C in Fd-3m, at 6 GPa | DFT (LDA) | conduction-band effective mass: 0.40 m_0; vs experimental value: C (diamond, Fd-3m) at ambient pressure: electron mass 0.386 m_e (single crystal, conductivity, time-resolved cyclotron resonance)
tetragonal Ba$_2$InNbO$_6$ in #123, +3% biaxial (001) strain at constant perpendicular cell length | DFT-r2SCAN (remark: doubtful) | conduction-band effective mass: 0.50 m_0
orthorhombic WMoSe$_4$ in #59, (010) biaxial strain, ε = +1% | GFN1-xTB (tight binding) (remark: doubtful) | conduction-band effective mass: 0.96 m_0
hexagonal Y$_2$InGaO$_6$ in #187 | DFT-PBEsol | conduction-band effective mass: 0.37 m_0
trigonal Ge$_2$Sb$_2$Se$_5$ in #164 | r2SCAN+rVV10 | conduction-band effective mass: 0.16 m_0
monoclinic MgWO$_4$ | AM05 (remark: doubtful: the differences between the cells may be largely numerical noise or rounding) | conduction-band effective mass: 2.22 m_0
monoclinic MgCdZn$_2$O$_4$ in #6 | DFT-PBE | conduction-band effective mass: 0.17 m_0
monoclinic WMo$_2$S$_4$Se$_2$ in #8, [010] axis strained by +1.5%, remaining dimensions unchanged | GFN1-xTB (tight binding) (remark: doubtful) | conduction-band effective mass: 0.87 m_0